When LiPdGa2 in Fm-3m is calculated with GGA-PBEsol, the 300 K nanowire resistivity for a square cross section 8 nm on a side is 20.6 μΩ-cm.
We ran BSE on r2SCAN on ClO3F in R3m and found that its linear dichroism at the F 1s absorption edge is 11.22 Mb and its BSE core-exciton binding energy of the first F K-edge peak is 6.9 eV.
We ran r²SCAN on HgBeTe2 in I-42d and found that its volumetric mass density is 6.85 g/cm³, its energy relative to the most stable decomposition products is 19 meV per atom and its E_coh is 2.51 eV per atom.
When CaFe3Ti4O12 in R3 is calculated with r2SCAN+U, with HSE06's ε∞, the low-frequency dielectric constant is 135.3.